First-principles data

Task: estimate the r²SCAN+rVV10 result for the rock-salt phase of Al0.75Sc0.25N containing 4.17 at.% Ca (cation basis) and 4.17 at.% O (anion basis) (relaxed lattice parameters and positions (zero stress), one Al34Sc12Ca2N46O2 SQS, no configurational averaging).
Answer: volume per cation site 18.61 Å³

Q: What does LAK with a full core hole on r²SCAN geometries give for an O atom (neighbours Zn at 2.04 Å (which has 4 O), In at 2.11 Å (5 O), In at 2.15 Å (6 O), In at 2.20 Å (5 O)) in amorphous InGaZnO4 with a low mass density of 4.75 g cm⁻³ (quenched, defect-free, sample ID 5, 1 eV broadening applied, energy calibrant: measured ZnO peak) (remark: such values missed their lab check; a learned potential made the glass)?
A: The onset of the O K-edge absorption (where the cross-section reaches 0.25 Mb) is 531.65 eV, the centroid of the O K-edge absorption (over 528 to 548 eV) is 538.48 eV, the peak energy of the O K-edge absorption (1st of 4 peaks) is 534.3 eV, the peak energy of the O K-edge absorption (2nd of 4 peaks) is 536.7 eV, the peak energy of the O K-edge absorption (3rd of 4 peaks) is 539.7 eV and the peak energy of the O K-edge absorption (4th of 4 peaks) is 547.0 eV.

Q: What does r²SCAN on r²SCAN+rVV10 geometries give for a C atom (in C10H24N3W; bonded to N and 3 C; one of 2 alike) of the adsorbed product of the step O-H* + W(NtBu)2(NMe2)2 → O-W(NtBu)2(NMe2)* + HNMe2 on hydroxyl-terminated α-Al2O3(0001) at a bridging OH coverage of 15.3 nm⁻² (adsorbed at an areal density of 0.73/nm²) (remark: the product may have lower forms)?
A: The Bader charge of C (ground state) is 0.49 e, the Bader charge of C (with the core hole, counting its charge) is -0.65 e, the adsorbate's gain of Bader electrons with the core hole (which overstates the charge transfer) is 0.13 and the range of the initial-state C 1s shifts over the like atoms (highest less lowest) is 0.24 eV.

Task: estimate the DFT (r2SCAN) result for vacancy-mediated migration of Os in nickel monoaluminide (NiAl) (Pm-3m) (substitutional on the Ni site, paired with V_Ni) (remark: this method missed its lab check).
Answer: activation energy of diffusion at a fixed vacancy concentration 3.92 eV